Within MACE-MPA-0 (machine-learned potential), a neutral Pt vacancy defect (Vac_Pt) (next to 5 S and 1 Te) in a sheet of Pt3TeS5 (27-site supercell, all Δμ = 0 relative to the elemental phases) is found to have a formation energy of 2.53 eV.
Within DFT (r2SCAN), a neutral Hf vacancy defect (Vac_Hf) in Hf2ZrTiN2 (Amm2) (24-site supercell, all Δμ = 0 relative to the elemental phases) is found to have a formation energy of 3.84 eV.
A neutral Co vacancy defect (Vac_Co) in SrCo2N2 (I4/mcm) (30-site supercell, all Δμ = 0 relative to the elemental phases) was studied in optB88-vdW (remark: doubtful: it includes the strain energy of another functional's geometry), where its formation energy equals 1.13 eV.
Within hybrid DFT (HSE06), a neutral N vacancy defect (Vac_N) (site 4 of 6) in Cr3HfTi2N6 (P3m1) (48-site supercell, all Δμ = 0 relative to the elemental phases) (remark: doubtful: it includes the strain energy of another functional's geometry) is found to have a formation energy of 2.64 eV.